First-principles data

When tetragonal AuMg (space group #141) is calculated with DFT (r2SCAN), the calculated band gap is 0.00 eV. We ran DFT (r2SCAN) on hexagonal MoWN4 (space group #187) and found that its calculated band gap is 1.23 eV. We ran hybrid DFT (HSE06) on monoclinic Mg3B6C8 (space group #15) and found that its calculated band gap is 1.57 eV. We ran DFT (r2SCAN) on cubic Hf3YN3 (space group #214) and found that its calculated band gap is 0.00 eV. When triclinic MoVS4F (space group #2) is calculated with r2SCAN+rVV10, the calculated band gap is 0.26 eV. We ran hybrid DFT (HSE06) on KBaZnFeO4 (space group P-1) and found that its calculated band gap is 3.87 eV. When orthorhombic RuBa2O6 (space group #63) is calculated with DFT (r2SCAN), the calculated band gap is 0.00 eV. When tetragonal WHfO4 (space group #113) is calculated with hybrid DFT (HSE06), the calculated band gap is 0.00 eV. When monoclinic SbO5As (space group #15) is calculated with hybrid DFT (HSE06), the calculated band gap is 4.09 eV. We ran DFT (r2SCAN) on Zr2SiN4 (space group P-6m2) and found that its calculated band gap is 1.54 eV. When tetragonal Co2CuO4 (space group #141) is calculated with hybrid DFT (HSE06), the calculated band gap is 2.75 eV. When Co2CuO4 (spinel, Fd-3m) is measured, the optical gap is 1.38 eV (powder, direct transition, 32 nm crystallites, diffuse reflectance). We ran DFT (r2SCAN) on Sr2Th4H13 (space group Pmm2) and found that its calculated band gap is 0.00 eV. We ran hybrid DFT (HSE06) on CdMnSe2 (space group Pna21) and found that its calculated band gap is 2.48 eV. When BaMnO3 (space group P-6m2) is calculated with hybrid DFT (HSE06), the calculated band gap is 3.53 eV. When rhombohedral S (space group #148) is calculated with hybrid DFT (HSE06), the calculated band gap is 2.98 eV. In experiments on S (Fddd), the band gap is 2.5 eV. We ran hybrid DFT (HSE06) on AlScO3 perovskite (space group #62) and found that its calculated band gap is 6.57 eV.